Ti4NiAgAl6 [Imm2], neutral Ag-on-Ti antisite (next to 8 Al, 2 Ni and 2 Ti), 24-atom cell
functional: DFT-HSE06
DOS near E_F (about ±0.4 eV): 0.489 states/eV per atom

(101)-oriented EuFe2Si2 surface [#139], 7.3 Å slab
functional: PET-OMat-S (machine-learned potential)
surface energy σ: 1.72 J m⁻²

Ti2NSb [P63/mmc]
functional: DFT-HSE06
computed energy band gap: 0.00 eV

Li2TeO4 [P4122]
functional: SOGGA
computed energy band gap: 2.46 eV

Ca4S3 [#166]
functional: DFT-PBEsol
minimum optical phonon frequency ω_min at the Γ point (imaginary modes negative): 73.43 cm^-1

chalcopyrite ZnGeAs2 [I-42d], Ni substituting for Zn, 25% Ni
functional: DFT-HSE06
remark: doubtful: the cells may be in different spin or electronic states, so their differences needn't come from the stated change
computed max. energy gap near E_F: 0.461 eV
computed energy of the lowest unoccupied state relative to the highest occupied state: 0.000 eV
experiment: undoped ZnGeAs2 (I-42d): band gap 1.15 eV

(100)-oriented KNaNbOF5 surface [#129], 6.0 Å slab
functional: DFT-r2SCAN
mean nearest-neighbour (NN) spacing: 2.045 Å
separation of the film's two opposite outermost atomic planes: 5.668 Å
minimum atomic pair distance r_min: 1.741 Å

CaPdRuGe2 [I-4m2], Pt substituting for Pd, 1 in 5
functional: rev-vdW-DF2
DOS near E_F (about ±0.4 eV): 0.407 states/eV per atom

ZrWMo2S8 [#187], arsenic replacing sulfur (site 1 of 4), 1 of 24 replaced
functional: rVV10
remark: doubtful: the cells may differ in a second way, such as a distortion that only some of them made, so their differences needn't come from the stated change
DOS near E_F (about ±0.4 eV): 0.232 states/eV per atom

ordered ZrNi2In0.5Ga0.5 [#164]
functional: DFT-PBEsol
DOS near E_F (about ±0.2 eV): 0.645 states/eV per atom

Ba3Fe3Si2TaO14 [#150], neutral barium vacancy, cell size N_atoms = 46
functional: DFT-r2SCAN
remark: not the ground state
mean outward NN displacement Δr around the defect: 0.234 Å
maximum host-atom displacement: 0.611 Å

ordered ZrCuAl0.25Ga0.75 [#215]
functional: DFT-PBEsol
enthalpy of formation: -0.39 eV/atom

Mg2CdZn5O8 [R3m], neutral Cu interstitial, 48-atom cell
functional: DFT-r2SCAN
computed max. energy gap near E_F: 0.268 eV
computed energy of the lowest unoccupied state relative to the highest occupied state: 0.000 eV

Ba2OsHO6 [Cm]
functional: DFT-HSE06
remark: not the ground state; doubtful
computed max. energy gap near E_F: 1.426 eV

Hf2TiIrO8, (010)-oriented film, thickness ≈ 10 Å, indexed as {110} in the underlying tetragonal cell, S substituted for the outermost O
functional: DFT (LDA)
remark: doubtful
work function Φ: 5.94 eV

CdSbSe2I [#12]
functional: rVV10+SOC
computed energy band gap: 0.94 eV

HfZr2Fe6Al3 [#71]
functional: OFR2
remark: doubtful: it includes the strain energy of another functional's geometry
enthalpy of formation: -0.32 eV/atom

Ca5Cu2In [#69], neutral calcium vacancy (9-fold site), cell size N_atoms = 32
functional: vdW-DF2
DOS near E_F (about ±0.4 eV): 0.716 states/eV per atom

LaNi8P2 [#12]
functional: rMS-RPBEl
DOS near E_F (about ±0.4 eV): 0.760 states/eV per atom

FeCo2 [#160], aluminum replacing cobalt (16-fold site), 1 of 16 replaced
functional: DFT-PBEsol
DOS near E_F (about ±0.4 eV): 1.114 states/eV per atom
spin polarization near the Fermi level: -43.13 %
total magnetic moment per cell: 41.29 μ_B
max. atomic spin moment m_s: 2.755 μ_B

(100)-oriented Zr2AuC surface [#63], 8.1 Å slab
functional: DFT-PBEsol
work function Φ: 3.53 eV

CuZrF6 [#12]
functional: DFT-r2SCAN
remark: doubtful
m_e*: 1.63 m0

RuIr [#8]
functional: DFT (LDA)
DOS near E_F (about ±0.4 eV): 0.953 states/eV per atom

At [Cmce], sheet, 1 layer
functional: HSE12s
computed direct band gap: 1.644 eV

(100)-oriented WRu3 surface [#139], 5.7 Å slab
functional: DFT-HSE06
computed energy band gap: 0.00 eV

Ir2ZnAl [#123]
functional: DFT-r2SCAN
length of lattice vector a: 2.991 Å
lattice constant c: 6.007 Å
ρ: 14.73 g/cc
mean nearest-neighbour (NN) spacing: 2.585 Å
average distance between Al and its 8 nearest neighbours: 2.577 Å

HgZn5S6 [#156], chlorine replacing sulfur (site 5 of 6), 1 of 24 replaced
functional: DFT-r2SCAN
remark: doubtful: the moment doesn't fit the electron count, so bands are partly filled on this k-mesh
computed max. energy gap near E_F: 1.101 eV
computed energy of the lowest unoccupied state relative to the highest occupied state: 0.000 eV

MgNbZn2 [P4/mmm], (110) surface, 6.2 Å film
functional: DFT-r2SCAN
mean nearest-neighbour (NN) spacing: 2.758 Å
separation of the film's two opposite outermost atomic planes: 4.763 Å
minimum atomic pair distance r_min: 2.705 Å

MgZrZn2, (110)-oriented film, thickness ≈ 9 Å, Li substituted for the outermost Mg
functional: DFT-HSE06
work function Φ: 3.76 eV

La3IrNi2Sn3 [P-62m], (10-10) surface, 12.8 Å film
functional: DFT-HSE06
computed energy band gap: 0.00 eV

Hf3Fe2Ni [#123]
functional: AM05
DOS near E_F (about ±0.4 eV): 0.811 states/eV per atom

KBiTe2 [#166]
functional: mTASK
computed energy band gap: 2.07 eV